First-principles data

When InGa2Bi3 [P2/m] is calculated with hybrid DFT (HSE06) (remark: doubtful: it includes the strain energy of another functional's geometry), the ΔH_mix relative to InBi (P4/mmm) and GaBi (P4/mmm) is 11.28 meV per atom.